DFT results

LuPt2Zr2 (space group P42/mnm, tetragonal) | r2SCAN | net magnetic moment: 0.03 μB/atom
InLa2PbPt4 (space group P-3m1, trigonal) | r2SCAN | density: 12.79 g/cm³ | energy above competing phases: 54 meV/atom | cohesive energy: 5.40 eV/atom | states at Fermi level: 0.45 per eV per atom
AgSbI4 (space group Imma) | r2SCAN+rVV10 | volume: 37.0 Å³/atom
PbSc2 (space group P4/nmm, tetragonal) | r2SCAN (remark: the magnetic order is undecided) | net magnetic moment: 0.03 μB/atom